Simulation summary

* ZnPb₃S₄ (space group Pm3̄m): MN15-L computed band gap 0.0 eV
* ordered Ga₀.₂Al₀.₈N (space group I4̄): PET-MAD-S 1.6+D3(BJ) (machine-learned potential) shear modulus (Hill average) 128.7 GPa, Young's modulus (Hill average) 317.2 GPa, elastic constant C11 335.6 GPa, elastic constant C12 107.8 GPa, elastic constant C13 148.9 GPa, elastic constant C33 296.0 GPa
* Zr5TiN6 (space group P-6): MACE-MPA-0 (machine-learned potential) volume 13 Å³/atom
* LaSc₃Al₈ (space group P3m1), neutral Al vacancy (next to 6 Al, 2 La and 4 Sc), 36-atom cell: DFT-PBEsol density of states within about 0.4 eV of the Fermi level 0.652 states/eV per atom
* Cs₂Al₂P₂S (space group C2/m), (010)-oriented surface, 9.9 Å film: DFT (LDA) computed smallest direct gap 1.485 eV
* ZrCuGaS₃ (space group Cmcm): DFT-r2SCAN lattice constant a 3.700 Å, lattice constant b 13.20 Å, lattice constant c 9.758 Å
* Hf₂NbIr₉ (space group P3̄m1): DFT-HSE06 bulk modulus 325 GPa
* Ba₄GeP (space group Fddd), Ga substituting for Ge, 1 in 4: DFT-r2SCAN density of states within about 0.4 eV of the Fermi level 0.595 states/eV per atom
* ZnTiSiO5 (space group Cc), Al substituting for Si, 1 in 4: DFT-r2SCAN computed widest gap near the Fermi level 2.527 eV, computed gap between filled and empty levels 0.728 eV
* Mg₃Au₂In₃Ge (space group Cm): DFT-PBEsol density 7.643 g/cm³, mean distance to the nearest neighbour 2.743 Å, lattice constant a 12.35 Å, lattice constant b 4.061 Å, lattice constant c 9.022 Å, β of the conventional cell 121.9 °
* Ca₂SiTeSe₃ (space group Amm2): PET-OMat-S (machine-learned potential) formation energy -1.1 eV/atom
* Ni₆ZnCdO₁₄ (space group R3): DFT-HSE06 formation energy -0.8 eV/atom